Computed values

## low quartz (silica), $\mathrm{H_{i}}$-$\mathrm{C_{Si}}$ complex, spin-polarized, total moment 0 μB at charge state +1 and 1 μB at charge state 0, not the lowest-energy structure but a metastable one at charge state +1
HSE06 results
remark: it has rearranged away from the named sites; one charge is never the lowest (negative U); such energies were too low in their lab check
vertical emission energy for radiative capture of an electron by the defect in charge state +1: 0.82 eV
vertical photoionisation energy for electron release from charge state 0: 5.61 eV
vertical emission energy for radiative hole capture at charge state 0: 2.22 eV
vertical excitation energy from the VBM to the defect level, initial charge state +1: 7.01 eV

## wurtzite GaN (P63mc), Zn on Ga's site next to a vacancy of Ga, net spin 2 μB at charge 0 and 3 μB at charge -1, in a metastable form at charge 0
DD-r2SCAN results
remark: the same atoms are lower as another defect; may be a broken-symmetry spin state; the spin is unsure; the carrier's state changes on the way, so the curve is extrapolated; the carrier changes its orbital on the way; such barriers missed their lab check, and real ones can be far lower
ΔE$_b$ for e⁻ capture (Marcus), initial charge state 0: 1.47 eV

## inverse spinel zinc orthostannate (No. 91), $\mathrm{N_{i}}$ center, each chemical potential set to the energy per atom of the pure element
rev-vdW-DF2 with HSE06 band edges results
remark: a lower state may be missing; not checked against measurements
formation energy with the Fermi level at midgap: 3.80 eV
favored charge state for the Fermi level at the gap center: 1 e

## near-interfacial O_i defect in an a-Al$_2$O$_3$/a-InGaZnO$_4$ stack, 1.5 Å into the amorphous InGaZnO4 from interface 2, bonded to 1 In + 2 O at charge +2, bonded to 1 Al + 1 Ga + 1 In + 1 Zn at charge -2
r2SCAN results
remark: one site in one model; shallow levels aren't counted; includes a wider rearrangement of the stack; its depth differs with its charge
energetically favored charge state with the Fermi level at the top of the valence band of amorphous InGaZnO$_4$: 1 e
stable charge q with the Fermi energy at the amorphous InGaZnO$_4$ conduction-band edge: -2 e

## tetragonal (P42/nmc) HfO2 with Al on 6.25% of the cation sites and H on 3.12% of the anion sites, stress-free, one quasi-random Hf30Al2O62H2 cell
r2SCAN+rVV10 results
remark: the tetragonal cell is distorted, and is tetragonal only on average
effective coordination number around H: 2.6
average bond length l$_{av}$ of H: 2.075 Å

## zinc-blende SiGe, $\mathrm{Cr_{Si}}$ center, an ordered alloy, charge -1, spin 3/2, about C3v symmetry, nucleus: Si with 4 Ge at 2.37 to 2.41 Å, 3.87 Å from the atom with the most spin, mean of 3 alike
HSE06 results
remark: may be spin-contaminated; the isotropic part lacks core polarization
Si-29 contact hyperfine constant: -3.70 MHz
anisotropic ²⁹Si hyperfine constant b (A∥ = a + 2b): 0.31 MHz

## the fourth transition state in the aqueous cleavage of the Ti-N bond of TiF3-NHTi(OH)3 (a cluster model of the oxidised surface of a nitride of Ti) by H2O2 (keeping its O-O bond), 3 further explicit waters, etchant at 1 mol/L, a path on which the metal first binds the new group; at this point: Ti-N breaks
ωB97M-V/SMD//B3LYP-D4 results
Wiberg index of the scissile Ti–N bond to the leaving group: 0.10
intrinsic atomic orbital (IAO) charge on the Ti center: 1.53 e
IAO-derived partial atomic charge on the N being displaced: -0.88 e

## growth of solid Ti5Si3 from vapor-phase reactants (5 TiI4 + 30 SiH2Cl2 → Ti5Si3 + 20 SiCl3I↑ + 16 H2↑ + 7 SiH4↑)
r2SCAN+rVV10//rev-vdW-DF2 results
remark: this method missed its lab check, putting depositions too far uphill
reaction energy from total electronic energies: 3.73 eV
Gibbs free energy change at 200 °C for gaseous reactants and products each at 1 bar: 0.95 eV
Gibbs free energy change at 300 °C for gaseous reactants and products each at 1 bar: 0.53 eV
Gibbs free energy change at 400 °C for gaseous reactants and products each at 1 bar: 0.08 eV

## germanium, $\mathrm{F_{i}}$-$\mathrm{Si_{Ge}}$ complex, lowest formation energy configuration for each q
DD-r2SCAN results
trace of the relaxation volume tensor for q = -1, E$_F$ at the VBM: 4.3 Å3
relaxation volume at charge -1, Fermi level at the bottom of the conduction band: -3.5 Å3
formation energy shift per percent of tensile biaxial (001) strain, q = -1, at E$_F$ = E$_V$: -26 meV/%
strain sensitivity of the defect formation energy under [110] uniaxial tensile stress, signed minimum over orientations (q = -1, Fermi level at VBM): -23 meV/%
max. dE_f/dε over orientations (uniaxial stress ∥ [110], tensile ε > 0, q = -1, E$_F$ = E$_{VBM}$): -2 meV/%

## SiO$_2$/Si$_{0.5}$Ge$_{0.5}$(001) strained to Si, Si atom (bonded to 3 O at 1.64 to 1.65 Å and 1 Si at 2.63 Å; 1.3 Å from the defect's centre; 3.1 Å into the amorphous SiO2 from the interface) at an O vacancy (charge 0; 3.0 Å into the amorphous SiO2 from the interface) in a stack
HSE06 ΔSCF results
remark: atoms' shifts narrowly missed their lab check; one small model of the interface; the alloy is an ordered stand-in; the frozen core made Si's shifts 12% too large in test molecules
Si 2p chemical shift relative to the same atom in the absence of the defect: -0.68 eV

## an As dangling bond (backed by one As, one Ga and one In) with added NH2 near the interface of Al2O3 on As-terminated In0.5Ga0.5As(001), 1.3 Å into the In0.5Ga0.5As from interface 2, the lower As-terminated (001) face of In0.5Ga0.5As against Al2O3
HISS results
remark: one site in one model; the site was built around H, so may be tight; a lower structure may be missing; the passivant also bonds to other atoms; the defect moves or rebonds away from this site; its depth differs with its charge; not checked against measurements
binding energy of NH$_2$ at the defect relative to a free NH$_2$ radical (positive if bound), same charge -1 before and after: 1.99 eV

## the aqueous cleavage of the Si-C bond of Si(OH)3-CH3 (a cluster model of a low-k organosilicate) by F⁻, no further explicit waters, etchant at 1 mol/L, associative path
ωB97M-V/C-PCM//B3LYP-D4 results
remark: this method missed its lab check; the change with temperature is unreliable; B3LYP-D4 and ωB97M-V disagree, so the saddle may be misplaced; with so few waters the barrier may be far off
log10 k (Eyring, per bond, k in s⁻¹, 80 °C, 1 M etchant): -4.0

## GeH$_2$(GeH$_3$)-GeH$_3$ + HO$_2$⁻ reaction (aqueous Ge-Ge oxidation, cluster model of Ge), 2 additional explicit water molecules, 1 M etchant, single-step oxidation
PBE0-D3(BJ)/SMD//B3LYP-D4 results
remark: this method missed its lab check; ωB97M-V's barriers for Ge and SiGe are far above those from measured etch rates
Gibbs free energy of activation ΔG‡ at 25 °C for the greatest climb from the reactants or any previously reached minimum: 109.8 kJ mol⁻¹
log10 k (Eyring, per bond, k in s⁻¹, 25 °C, 1 M etchant): -6.4

## SiO2 on 4H-SiC(11-20), C atom (bonded to 3 Si at 1.77 to 1.78 Å; 2.1 Å from the defect's centre; 5.5 Å into the 4H-SiC from the interface) at a Si vacancy (charge -3; spin moment 1 μB; 3.8 Å into the 4H-SiC from the interface) in a stack
r2SCAN ΔSCF on HSE06 geometries results
remark: atoms' shifts narrowly missed their lab check; one small model of the interface; the mean of any spin-split line
C 1s binding energy minus its average over interior sites of the 4H-SiC without the defect: -3.09 eV

## MoSi2 (I4/mmm), interstitial Co
PBEsol on r2SCAN geometries results
remark: not checked against measurements; may not be converged with the cell's size
E$_{sol}$(Co) vs. bulk Co: 2.10 eV

## β-Ga2O3 (C2/m), In on Ga's site next to interstitial Ga, charge +3, on the Ga site with 4 O at 1.84 to 1.87 Å and the Ga site with 6 O at 1.94 to 2.07 Å, atom: Ga with 4 O at 1.75 to 1.90 Å, part of the defect
r2SCAN ΔSCF results
remark: such values missed their lab check, which had only other elements
Ga 2p core-level shift with respect to the site-averaged pristine bulk value: 1.77 eV
initial-state contribution to the Ga 2p core-level shift relative to the average over Ga sites in the perfect crystal: 1.93 eV
screening contribution to the Ga 2p binding-energy shift vs. the gallium site average in the pristine crystal: -0.16 eV

## hafnium nitride (No. 225), dissolved Rh, chemical potentials bounded by the elemental phases or spontaneous vacancy formation, competing compounds not considered
PBEsol on r2SCAN geometries results
remark: the same calculation in r2SCAN missed its lab check
Hf-rich equilibrium activation enthalpy of diffusion via V_Hf, with its most stable site as the zero of energy: 5.66 eV
equilibrium E$_a$ for N-vacancy-assisted diffusion from the ground-state site, Hf-rich: 3.30 eV
equilibrium E$_a$ for Hf-vacancy-assisted diffusion from the ground-state site, N-rich: 2.87 eV
N-rich equilibrium activation enthalpy of diffusion via V_N, with its most stable site as the zero of energy: 8.10 eV

## Sr-doped polar orthorhombic Hf$_{0.5}$Zr$_{0.5}$O$_2$ (Pca2₁) with Sr on 3.12% of cation sites and charge-compensating vacancies on 1.56% of O sites, (111) film under -2% biaxial strain, one quasirandom Zr$_{16}$Hf$_{15}$SrO$_{63}$ supercell, lowest of the unconstrained polarization-reversal paths found, 32 f.u. reversed
r2SCAN+rVV10 results
transition-state volume per cation: 33.27 Å3
calculated E$_{gap}$ (at the transition state): 4.2 eV

## shorted Hf$_{0.5}$Zr$_{0.5}$O$_2$-based FeCAP (Pca21 phase, (111) orientation) with Pt(111) electrodes, 6 cation planes thick, ordered alloy, fcc Pt strained to fit the film, abrupt single-domain model, polarization counted from cubic fluorite, with Y in place of all the outermost cations and 1/2 O removed for each outermost cation at its top interface, polarized away from the top interface
LDA on r2SCAN+rVV10 geometries results
remark: the same calculation in HSE06 missed its lab check
electron SBH at the interface on the tail side of the polarization vector: 2.96 eV
φ$_{Bn}$ at the interface where P points from the film into the electrode: 2.07 eV
φ$_{Bp}$ at the interface where P points from the electrode into the film: 0.99 eV
Schottky barrier for holes Φ$_{Bp}$ (P toward the contact): 1.88 eV

## bare Ru(0001), band of the C-H stretch of CH3 bonded to N (the 2nd highest in wavenumber of 3 such; one mode per cell) at the reacting site after the step SiMe3* → SiMe2* + Me* (earlier: SiMe3(NMe2) dissociates at its bond to NMe2), 1.0 nm² cell
r2SCAN+rVV10 results
remark: the product may have lower forms
mean bond distance of the stretching bonds: 1.105 Å
Cartesian spring constant between the bonded atoms along the internuclear axis: 26.0 eV/Å²

## rhodium (No. 225), randomly placed Ta atoms on Rh sites, c = 12.0/100 per lattice site
PBEsol results
g(E$_F$), electronic density of states per atom at the Fermi level: 1.1 states/(eV atom)

## (Ta, N)-codoped ZrO$_2$ in the antipolar Pbca structure (6.25% cation and 3.12% anion substitution, respectively), fully relaxed, single Zr$_{30}$Ta$_2$O$_{62}$N$_2$ SQS
r2SCAN results
remark: not checked against measurements
shortest pseudocubic lattice parameter: 5.037 Å
intermediate pseudocubic lattice constant: 5.094 Å
largest pseudocubic lattice parameter: 5.259 Å

## amorphous Ga-Zn-O with Ga:Zn = 1:2, Ga atom (bonded to 4 O; 3.89 Å from the defect) at interstitial H (charge -1; as H on metal; nearest metals Zn at 1.7 Å, Zn at 1.8 Å, Zn at 1.9 Å, Zn at 2.6 Å and Zn at 3.3 Å)
r2SCAN results
remark: such values missed their lab check; a learned potential made the glass; usually not the lowest form at this charge; the sign means little, as η is near 1
⁷¹Ga quadrupolar coupling constant C_Q: 11.7 MHz
η (EFG): 0.92

## tungsten disulfide, recoiling S atom, 2H stacking, 3 W nearest neighbours, 0 K, 168-atom cell with r2SCAN+rVV10 lattice parameters, initial velocity roughly 3° from [11-20], at 47° to a bond, line of flight passing 0.2 Å from the S atom 3.2 Å ahead, individual trajectory for a 24.8 eV recoil
r2SCAN molecular dynamics results
time at which the potential energy reaches its maximum: 77.9 fs
distance between the recoiling atom and its original site at the time of maximum PE: 3.46 Å
S–S distance of closest approach in the simulation cell: 1.53 Å
minimum S–W pair separation r$_{min}$ attained in the simulation box: 1.85 Å
W–W distance of closest approach in the simulation cell: 2.81 Å